Computed values

Formula, Space group, Case, Functional, Calculated bandgap [eV], measured
ZrAs₂O₆F₂, "P-3m1, trigonal", "+2.4% strain along the [0001] axis, no transverse cell relaxation", GW (G0W0 from HSE06), 7.46, -
Ca₂Pt₆Si, "C2/m, monoclinic", -, optB88-vdW, 0.00, -
CaYPd₄Si₂P₂, "P4mm, tetragonal", +2% uniaxial strain parallel to [110], SG4, 0.00, -
LaAlTa2O8, P2, -, DFT-PBEsol, 3.63, -
ordered Ta₀.₅Nb₀.₅S₄, "P422, tetragonal", -, hybrid DFT (HSE06), 0.00, -
LaPtPd2Ga2, Cmmm, -, LAK, 0.00, -
ordered Sn₀.₂Ge₀.₈Se, "C2/m, monoclinic", -0.5% uniaxial strain parallel to [100], DFT (LDA), 0.00, -
NiAs-type barium oxide, "P6₃/mmc, hexagonal", -2% isotropic strain within the (10-10) plane, DD-PBE0, 4.23, "unstrained BaO (rocksalt, Fm-3m): band gap = 4.0 eV"